Calculated properties

Compound & Space group & System & Functional & Remark & Result \\
\hline
C & Fd-3m & interstitial N, in its lowest form at each charge & DD-r2SCAN & - & lowest principal value of the elastic dipole (positive if it expands the crystal) (charge -1, Fermi level at the valence band top) 8.7 eV; middle principal value of the elastic dipole (positive if it expands the crystal) (charge -1, Fermi level at the valence band top) 13.3 eV; highest principal value of the elastic dipole (positive if it expands the crystal) (charge -1, Fermi level at the valence band top) 66.4 eV \\
amorphous Al2O3 surface with an OH density of 7.2 nm⁻² & - & reaction O-H* + MoO2Cl2 → O-MoO2Cl* + HCl at a full inhibitor layer of butanoic acid (bound by nPrCOOH + OH* → C4H7O2* + H2O; 4.5 per nm²), A = 1.11 nm² per cell & optB88-vdW//r2SCAN+rVV10 & not checked against measurements; one patch of a glass that a learned potential made; the slab has a lower form & reaction energy (from the separated reactants to the separated products) 1.34 eV \\
low-density a-InGaZnO4 model with ρ = 4.75 g·cm⁻³ & - & Zn atom (bonded to 4 O at 1.89 to 2.08 Å), pristine, quenched model 7 & HSE06 on r2SCAN geometries & such values missed their lab check; a learned potential made the glass & quadrupole coupling C_Q of ⁶⁷Zn 24.7 MHz \\
N dopant at the O site of amorphous In-Zn-O with cation ratio In:Zn = 5:1 & - & O site, originally CN = 3 with r(O–In) = 2.06, 2.13, 2.24 Å & r2SCAN & a learned potential made the glass; not checked against measurements, and a related check on crystals missed; a single hole may be bound too weakly; one site in one model; in a larger cell the conduction band may take its electrons & transition level below conduction band (0/-1) -0.38 eV; transition level above valence band (0/-1) 1.24 eV \\
bare TiO2 anatase (101) surface & - & C atom (bonded to H and 2 O) of intact adsorbed HCOOH, adsorbate coverage of 0.86 per nm² & r2SCAN ΔSCF on r2SCAN+rVV10 geometries & less sure, as electrons probably drifted into a level that the hole pulls down & core-level C 1s binding energy (from the vacuum level of the adsorbate-free surface, calibrated to one measured line) 294.94 eV \\
gaseous AlH2(iPr) & - & name: dihydrido(isopropyl)aluminium & B2GP-PLYP-D3(BJ)//ωB97X-D3(BJ) & not checked against measurements & adiabatic electron affinity 0.24 eV; anion vertical detachment energy 0.89 eV \\
BN & F-43m & interstitial P, charge +3 & PBEsol & from a small supercell, whose images affect the defect strongly & on-site force constant of P (softest direction) 40.6 eV/Å²; on-site force constant of P (intermediate direction) 51.2 eV/Å²; on-site force constant of P (stiffest direction) 51.2 eV/Å² \\
unimolecular dissociation pathway AsO(OH)⁻ → OH⁻ + AsO in vacuum & - & - & ωB97M-V//ωB97X-D3(BJ) & not checked against measurements & dissociation energy at 0 K 3.13 eV \\
the reaction Al(CH3)Cl2* → AlCl2* + CH3* on Rh(211) & - & - & RPBE//rev-vdW-DF2 & - & activation barrier from the adsorbed reactant 0.06 eV; energy of the transition state relative to the gas-phase reactant -1.29 eV \\
O at an interstitial site in amorphous In-Ga oxide (In:Ga = 1:2 at. ratio) & - & at a site where it rests at charge 0 as a peroxide ion, with O bonded to Ga at 1.82 Å, and O bonded to Ga at 1.81 Å, Ga at 2.22 Å, Fermi level at the conduction band minimum, against ½O2 & DD-PBE0 & a learned potential made the glass; not checked against measurements, and a related check on crystals missed; one site in one model & formation energy (charge 0) 1.20 eV \\
gaseous Sn(SiH3)Cl3 & - & - & PBE0-D3(BJ) & - & Sn-Si distance (centre to ligand) 2.567 Å; Sn-Cl distance (centre to ligand) 2.318 Å; intrinsic atomic orbital charge on the central Sn 1.04 e; Bader charge on the central Sn 1.49 e \\
initially clean Mo(110) after adsorption of 14.3 N atoms per nm² & - & surface area of 0.84 nm² per cell & r2SCAN+rVV10 & a rebuilt layer, which a real surface needn't reach & mean Bader charge before the modification (lifted surface Mo bonded to 3 N of the added atoms) -0.07 e; mean Bader charge after the modification (lifted surface Mo bonded to 3 N of the added atoms) 1.45 e; mean length of the intact back bonds to Mo before the modification (lifted surface Mo bonded to 3 N of the added atoms) 2.724 Å; mean length of the intact back bonds to Mo after the modification (lifted surface Mo bonded to 3 N of the added atoms) 2.819 Å \\
the aqueous cleavage of the Zn-O bond of Zn(OH)(H2O)2-OZn(OH)(H2O)2 (a cluster model of an oxide of In, Ga, Zn or Sn, such as IGZO or ITO) by H2O2 (keeping its O-O bond) & - & 3 further explicit waters, etchant at 1 mol/L, a path on which the metal first binds the new group & ωB97M-V/C-PCM//B3LYP-D4 & this method missed its lab check; the change with temperature is unreliable; the metal has fewer neighbors than in many solids, so may react far more easily than its film; the metal may hold too few waters; ωB97M-V's barriers on metals are below measured ones; forms with a further bridge, which can be much lower, were left out & log10 of the Eyring rate per bond in s⁻¹ (80 °C, 1 mol/L of etchant) 8.8 \\
zinc-blende SiGe & F-43m & vacancy of Ge next to a vacancy of Si, an ordered alloy, charge +1, spin 1/2, about Cs symmetry, nucleus: Si with 4 Ge at 2.40 Å, 11.74 Å from the atom with the most spin & r2SCAN on HSE06 geometries & - & net spin on the atom (in its Voronoi cell) 0.010 electrons \\
coincidence interface of B20 CoSi(001) with bcc Ta(110) & - & near-coincidence match 6:15, rotated through 1°, Ta layer strained in plane by 2.7% and -3.2% & PBEsol & the same calculation in r2SCAN missed its lab check; an idealized interface; the interface was relaxed in a higher electronic state; its electronic or magnetic state is unsure & work of adhesion 4.11 J/m² \\
reaction (Cp)* → cyclo[CCHCHCHCH]* + H* on Si-terminated PtSi(011) (axes b < a < c) & - & - & optB88-vdW//rev-vdW-DF2 & the same calculation in rev-vdW-DF2 missed its lab check; no saddle, as the path falls straight to the products & energy of the proposed path's top above the adsorbed reactant 1.36 eV \\